Calculated properties

Cl4Cs2SeZr in P4/mmm
functional: r²SCAN
remark: without LO-TO splitting
highest-frequency Γ mode without LO–TO splitting: 282 cm-1

Br2Cl2Zr in Cmmm
functional: HSE06+D3
theoretical min. direct gap: 2.71 eV
mass per unit volume: 3.79 g cm⁻³
decomposition energy (negative if stable): 60 meV per atom

KSScSe in P2/m
functional: r²SCAN+rVV10
volume: 24.2 A^3/atom

CoMoP in Pnma
functional: r²SCAN
root-mean-square band velocity at E_F: 2.57 10⁵ m/s

GdH2Ir in P6_3/mmc
functional: r²SCAN
remark: the magnetic order is undecided
total magnetic moment per atom: 1.75 μB per atom

SnGe4Te5 in R3m, temperature: 600, bands: hse06, doping: 19
functional: Boltzmann transport in two models of scattering (r²SCAN's bands fitted to HSE06's, with spin-orbit coupling)
dual-sign Seebeck coefficient at 600 K: -12 uV/K

Pt2Al in Fm-3m
functional: a learned potential, which relaxed it where DFT didn't
MLIP equilibrium volume V_0: 15.70 A^3/atom
MLFF formation energy at the MLFF-optimized geometry: -0.743 eV/atom
energy relative to competing phases after MLIP-only relaxation: 125 meV per atom

cubic KO3Ta
functional: the Bethe-Salpeter equation (on r²SCAN's bands)
S_1 exciton binding energy (BSE): 0.228 eV
energy separation from S_1 to the first bright excitonic state: 15 meV

Cl4INa in I4/mcm
functional: HSE06
theoretical min. direct gap: 3.18 eV

Br5K2NbO in Imm2
functional: optB86b-vdW
volume: 29.7 A^3/atom

BaSn3Sb2 in P-3m1
functional: r²SCAN+rVV10
total magnetic moment per atom: 0.00 μB per atom

AlNaO4Si in Cc
functional: HSE06
total magnetic moment per atom: 0.00 μB per atom

LiSbSn in F-43m
functional: r²SCAN
width of the transparency window above the lowest plasmon: 0.00 eV
photon-energy span of the hyperbolic band: 0.00 eV
C*: 1
CIELAB lightness: 96
color coordinate a*: 0.00
b* (yellowness/blueness): 1

BiO2Tl in P2
functional: HSE06
enthalpy of formation: -0.87 eV/atom

Mg2IrH2 in I4/mmm
functional: r²SCAN
mass per unit volume: 6.32 g cm⁻³
cohesive energy E_c: 3.38 eV/atom
N(E_F): 0.19 per eV per atom

BiKTl2 in Fm-3m
functional: r²SCAN+rVV10
volume: 32.0 A^3/atom

B2Ru3Y in P6/mmm
functional: r²SCAN
highest Γ-point phonon frequency without LO–TO splitting: 603 cm-1
frequency of the lowest-lying optical mode: 32 cm-1
frequency ω for in-phase motion of yttrium and its periodic copies: 115 cm-1

KLuZnTe3 in Cmcm
functional: r²SCAN+rVV10
volume: 31.6 A^3/atom

CaMg2As2 in P-3m1
functional: GW (G0W0@r²SCAN)
theoretical band gap: 2.49 eV

LiSrBr3 in R3c
functional: r²SCAN
static dielectric constant ε_0: 9.0

AlAsO4 in I4_1md
functional: r²SCAN
remark: without LO-TO splitting
highest-frequency Γ mode without LO–TO splitting: 869 cm-1

hcp HTc, element: Tc
functional: PET-MAD, harmonic (on a structure that the potential relaxed and DFT didn't)
frequency of the softest zone-centre optic mode with a machine-learning interatomic potential (negative when imaginary): 174 cm-1
ω_max(Γ) (MLIP, no LO-TO splitting): 1066 cm-1
phonon ω_min over cell-doubling q (ML potential, < 0 if imaginary): 133 cm-1
most negative phonon frequency (MLIP, 0 if no imaginary modes): 0 cm-1
maximum phonon frequency (machine-learning potential): 1066 cm-1
average vibrational frequency calculated with a machine-learned force field: 483 cm-1

N-phase NaNbO3
functional: r²SCAN, of the electrons alone, at long wavelengths
optical refractive index: 2.186
n_max − n_min: 0.079

Cl4RaZn in I4_1/a
functional: r²SCAN+rVV10
total magnetic moment per atom: 0.00 μB per atom